Compound	System	Theory	Remark	¹⁷O quadrupole coupling constant (C_Q) [MHz]
reduced-density amorphous InGaZnO$_{4}$ (ρ = 5.24 g cm⁻³)	O atom (bonded to 1 In, 1 Ga and 1 Zn; 3.48 Å from the defect) at interstitial H (charge -1; as a hydroxyl; nearest metals Ga at 2.5 Å, Ga at 2.7 Å, In at 2.7 Å, Ga at 3.3 Å and Zn at 3.3 Å)	LAK on r2SCAN geometries	such values missed their lab check; a learned potential made the glass; metals trap two of the electrons, and in HSE06 such forms are almost never as stable as charge +1; includes a lasting rearrangement of the glass	4.93
amorphous In-Ga-Zn oxide (In:Ga:Zn = 2:1:1)	O atom (bonded to 3 In; 3.22 Å from the defect) at interstitial H (charge +1; as a hydroxyl; nearest metals Zn at 2.5 Å, In at 2.7 Å, In at 2.8 Å, In at 3.2 Å and In at 3.2 Å)	HSE06 on r2SCAN geometries	such values missed their lab check; a learned potential made the glass	6.49
amorphous indium gallium oxide with an atomic In:Ga ratio of 1:1	O atom (bonded to 1 In and 2 Ga at 1.85 to 2.09 Å), defect-free, quenched sample 3	LAK on r2SCAN geometries	such values missed their lab check; a learned potential made the glass	5.66